DFT results

crystal; space group; case; method; remark; result
Mg2InSbN4; Pmn21; self-trapped hole; r2SCAN; no self-trapped carrier was found; polaron stabilization energy 0.00 eV
2H-BaMnO3; P63/mmc; (21-30) surface, ending in O over O, Ba and O; r²SCAN+U; -; surface energy γ 0.89 J/m^2
RhAsS4; C2/m; -; r²SCAN+rVV10; -; "energy of exfoliation 19.9 meV/Å²; exfoliation energy 68 meV per atom; exfoliation energy relative to a lower-energy bulk stacking 20.3 meV/Å²; ionisation energy I of the free-standing layer 6.39 eV"
GeAsSe; C2/m; P(Se) defect; r²SCAN+rVV10 with HSE06 band edges; -; "acceptor level (0/−1) above E_v 0.84 eV; acceptor level (0/−1) below E_c 0.24 eV"